First-principles data

crystal, symmetry, functional, shear modulus [GPa], Young's modulus [GPa]
CoRu7, P-6m2, r2SCAN, 174.8, 442
Bi6TeO12, R-3, r2SCAN, 26, 69
Cs2Na4Zn2O5, P42/mnm, r²SCAN+rVV10, 18, 48
SiSe2, P2_1/c, r²SCAN+rVV10, 8, 21
2H-CuFeO2, P6_3/mmc, r2SCAN, 49, 134
Sc2SeS, R3m, r2SCAN, 62, 153
LaPdAl3, I4mm, r2SCAN, 47, 119
RbYMnWO6, P21, r²SCAN+U, 36, 92
Fe3Co3Si2, R3m, r2SCAN, 126, 322
Mn2FeSi, F-43m, r2SCAN, 100, 241
B2 LaMg, -, r2SCAN, 21, 52
Rb2P2S6, Immm, r²SCAN+rVV10, 8, 21